crystal; system; method; remark; result
densified SiO2 glass; one He atom, lowest-energy interstitial site of one cell, centre 2.64 Å from the nearest pristine host atom, shortest contact with the host He···O 2.68 Å; rev-vdW-DF2 on r2SCAN+rVV10 geometries; "not checked against measurements; the glass is a bond-switching model"; solution energy (from the free gas, negative if bound) 0.02 eV
low-density amorphous InGaZnO4 (4.75 g/cm³); In atom (bonded to 5 O at 2.04 to 2.61 Å), sample 4, generated by quenching, no defect introduced; HSE06 on r2SCAN geometries; "such values missed their lab check, which had only other elements; a learned potential made the glass"; quadrupole coupling C_Q of ¹¹⁵In -242 MHz